Computed values

We ran GGA-PBEsol on CaPbSn₂O₆ [#25] (same cell size and shape as CaPbZr₂O₆) and found that its electron effective mass is 0.25 m_e. We ran revPBE+D3(BJ) on NaP₂BiSe₆ [#4] ((001)-plane biaxial strain: +1%, cell clamped out of plane) and found that its electron effective mass is 1.13 m_e.